Simulation summary

Within the Bethe-Salpeter equation (on r2SCAN's bands), CsSiBr₃ (space group P2₁/m) is found to have a binding energy of the lowest singlet exciton by the Bethe-Salpeter equation of 1.121 eV, a height of the first bright exciton above the lowest singlet of 27 meV, a total oscillator strength of the first bright exciton of 1.23 per nm³ and a height of the lowest singlet exciton above the lowest triplet of 1000.1 meV.